RbInBi (space group P4/nmm) by r2SCAN+rVV10 -> magnetic moment 0.00 μB per atom